compound & symmetry & case & functional & remark & result & measured \\
\hline
orthorhombic Ti$_{5}$FeSn$_{2}$ & Amm2, no. 38 & pressure: 15 GPa & rVV10 & - & density of electronic states g(E) within roughly 0.2 eV on either side of the Fermi level 0.980 states/eV per atom; spin polarisation near the Fermi level 18.99 %; largest atomic spin magnetic moment 1.080 μ_B & - \\
WSnSe$_{4}$ & - & two-dimensional crystal & PW91 & - & density of electronic states g(E) within roughly 0.2 eV on either side of the Fermi level 0.448 states/eV per atom & - \\
niobium disulfide & - & two-dimensional crystal & DFT (PBE) & doubtful & density of electronic states g(E) within roughly 0.2 eV on either side of the Fermi level 0.592 states/eV per atom & - \\
Ta2WMo3 & Amm2 & +4.5% shear strain between [001] and [100] & r²SCAN+rVV10 & - & density of electronic states g(E) within roughly 0.2 eV on either side of the Fermi level 0.485 states/eV per atom & - \\
rhombohedral Co$_{3}$PdFe$_{3}$ & R3, no. 146 & - & DFT-LDA & - & density of electronic states g(E) within roughly 0.2 eV on either side of the Fermi level 0.984 states/eV per atom; spin polarisation near the Fermi level -47.38 %; largest atomic spin magnetic moment 2.497 μ_B & - \\
ZrPtSe4 & P-3m1 & - & DFT-LDA & - & density of electronic states g(E) within roughly 0.2 eV on either side of the Fermi level 0.172 states/eV per atom & - \\
trigonal MoTaC$_{2}$ & P$\bar{3}$m1, no. 164 & - & PBE+SOC & - & density of electronic states g(E) within roughly 0.2 eV on either side of the Fermi level 0.583 states/eV per atom; mean Fermi velocity ⟨v$_{F}$⟩ 3.808 10⁵ m/s & - \\
tetragonal In$_{3}$GaP$_{4}$ & I$\bar{4}$2m, no. 121 & same cell size and shape as In$_{3}$GaSe$_{4}$ & DFT-LDA & - & density of electronic states g(E) within roughly 0.2 eV on either side of the Fermi level 0.803 states/eV per atom & - \\
rhombohedral WMo & R3, no. 146 & - & DFT (PBEsol) & - & density of electronic states g(E) within roughly 0.2 eV on either side of the Fermi level 0.501 states/eV per atom & - \\
tetragonal In$_{2}$NSb & P4/mmm, no. 123 & - & r2SCAN meta-GGA & - & density of electronic states g(E) within roughly 0.2 eV on either side of the Fermi level 0.536 states/eV per atom; mean Fermi velocity ⟨v$_{F}$⟩ 5.360 10⁵ m/s & - \\
fcc gold & - & - & DFT (PBE) & - & density of electronic states g(E) within roughly 0.2 eV on either side of the Fermi level 0.292 states/eV per atom; mean Fermi velocity ⟨v$_{F}$⟩ 13.26 10⁵ m/s; G$_{VRH}$ 18.88 GPa; Hill-averaged Young's modulus 54.20 GPa; c$_{11}$ 154.5 GPa; c$_{12}$ 132.0 GPa & shear modulus = 27.9 GPa (polycrystal, cast block, average over directions, torsion), Young's modulus = 82.7 GPa (298 K), C11 = 192.5 GPa (fcc, single crystal, 300 K), C12 = 163.8 GPa (fcc, single crystal, 298 K) \\
hexagonal Pd$_{3}$Ni$_{3}$GeSi$_{2}$ & P$\bar{6}$, no. 174 & (0001) in-plane biaxial strain of -3% & DFT (PBEsol) & - & density of electronic states g(E) within roughly 0.2 eV on either side of the Fermi level 0.274 states/eV per atom; average in-plane stress (σ$_{xx}$ + σ$_{yy}$)/2 (tensile > 0) -5.269 GPa & - \\
AlBNAs & Cm & on the lattice of AlBNP & r2SCAN meta-GGA & - & density of electronic states g(E) within roughly 0.2 eV on either side of the Fermi level 0.102 states/eV per atom & - \\
trigonal VSnSe$_{4}$ & P$\bar{3}$m1, no. 164 & - & r²SCAN+rVV10 & - & density of electronic states g(E) within roughly 0.2 eV on either side of the Fermi level 0.412 states/eV per atom; spin polarisation near the Fermi level 73.78 %; largest atomic spin magnetic moment 1.424 μ_B & - \\
hexagonal LiRh & P$\bar{6}$m2, no. 187 & (0001) in-plane biaxial strain of -1% & DFT (PBEsol) & - & density of electronic states g(E) within roughly 0.2 eV on either side of the Fermi level 0.728 states/eV per atom; mean Fermi velocity ⟨v$_{F}$⟩ 4.520 10⁵ m/s; ΔE vs. the undeformed cell 3.696 meV/atom; average in-plane stress (σ$_{xx}$ + σ$_{yy}$)/2 (tensile > 0) -4.510 GPa & - \\
hexagonal zinc silicon nitride & P$\bar{6}$m2, no. 187 & - & LDA (VWN) & - & density of electronic states g(E) within roughly 0.2 eV on either side of the Fermi level 0.272 states/eV per atom; mean Fermi velocity ⟨v$_{F}$⟩ 5.148 10⁵ m/s & - \\
tetragonal ZnCu$_{2}$ & I4/mmm, no. 139 & - & r2SCAN meta-GGA & - & density of electronic states g(E) within roughly 0.2 eV on either side of the Fermi level 0.280 states/eV per atom; mean Fermi velocity ⟨v$_{F}$⟩ 11.48 10⁵ m/s & - \\
orthorhombic RhNi$_{2}$Cu & Cmmm, no. 65 & - & DFT (PBEsol) & - & density of electronic states g(E) within roughly 0.2 eV on either side of the Fermi level 1.493 states/eV per atom; mean Fermi velocity ⟨v$_{F}$⟩ 2.400 10⁵ m/s; largest atomic spin magnetic moment 0.182 μ_B & - \\
hexagonal CoAg & P$\bar{6}$m2, no. 187 & - & DFT (PBEsol) & - & density of electronic states g(E) within roughly 0.2 eV on either side of the Fermi level 1.171 states/eV per atom; mean Fermi velocity ⟨v$_{F}$⟩ 3.013 10⁵ m/s; spin polarisation near the Fermi level -73.90 %; largest atomic spin magnetic moment 1.806 μ_B & - \\
hexagonal GdCuAl & P6$_{3}$mc, no. 186 & same cell size and shape as GdCuSn & DFT (PBE) & - & density of electronic states g(E) within roughly 0.2 eV on either side of the Fermi level 0.940 states/eV per atom; spin polarisation near the Fermi level 2.61 %; largest atomic spin magnetic moment 6.851 μ_B & - \\
HfRhGe & P-62m & +2.25% biaxial strain in the (0001) plane & DFT (PBEsol) & - & density of electronic states g(E) within roughly 0.2 eV on either side of the Fermi level 0.790 states/eV per atom; ΔE vs. the undeformed cell 10.43 meV/atom; average in-plane stress (σ$_{xx}$ + σ$_{yy}$)/2 (tensile > 0) 4.481 GPa & - \\
Co2PtAl4 & Cm & on the lattice of Co2NiAl4 & DFT (PBEsol) & - & density of electronic states g(E) within roughly 0.2 eV on either side of the Fermi level 0.501 states/eV per atom; spin polarisation near the Fermi level -11.32 %; largest atomic spin magnetic moment 0.343 μ_B & - \\
FeSe & - & sheet & DFT-LDA & doubtful & density of electronic states g(E) within roughly 0.2 eV on either side of the Fermi level 0.683 states/eV per atom & - \\
tetragonal ZrCu & P4/nmm, no. 129 & - & DFT (PBEsol) & - & density of electronic states g(E) within roughly 0.2 eV on either side of the Fermi level 0.587 states/eV per atom; mean Fermi velocity ⟨v$_{F}$⟩ 4.963 10⁵ m/s & - \\
PbSnGeTe4 & - & sheet & WC & doubtful: the average over energy may be far from the value at the Fermi level itself, and can even change the other way & density of electronic states g(E) within roughly 0.2 eV on either side of the Fermi level 0.516 states/eV per atom & - \\
orthorhombic Ta$_{3}$Ga & Cmmm, no. 65 & same cell size and shape as V$_{3}$Ga & DFT (PBE) & - & density of electronic states g(E) within roughly 0.2 eV on either side of the Fermi level 0.661 states/eV per atom; mean Fermi velocity ⟨v$_{F}$⟩ 5.828 10⁵ m/s & - \\
monoclinic PdNi$_{3}$Si$_{4}$ & Pm, no. 6 & - & DFT (PBE) & - & density of electronic states g(E) within roughly 0.2 eV on either side of the Fermi level 0.282 states/eV per atom & - \\
MgPbF6 & P4/mmm & - & revTPSS & - & density of electronic states g(E) within roughly 0.2 eV on either side of the Fermi level 0.327 states/eV per atom & - \\
trigonal Ag$_{2}$PdSn & P3m1, no. 156 & same cell size and shape as Ag$_{2}$CuSn & DFT-LDA & - & density of electronic states g(E) within roughly 0.2 eV on either side of the Fermi level 0.311 states/eV per atom & - \\
trigonal TiSnTe & P3m1, no. 156 & - & DFT (PBE) & - & density of electronic states g(E) within roughly 0.2 eV on either side of the Fermi level 0.617 states/eV per atom; mean Fermi velocity ⟨v$_{F}$⟩ 4.324 10⁵ m/s & - \\
Ir3NiSi4 & R3 & - & DFT-LDA & - & density of electronic states g(E) within roughly 0.2 eV on either side of the Fermi level 0.287 states/eV per atom & - \\
hexagonal TaPbSe$_{2}$ & P$\bar{6}$m2, no. 187 & under +2.25% shear between [0001] and [1$\bar{1}$00] & DFT-LDA & - & density of electronic states g(E) within roughly 0.2 eV on either side of the Fermi level 0.440 states/eV per atom; mean Fermi velocity ⟨v$_{F}$⟩ 4.870 10⁵ m/s & - \\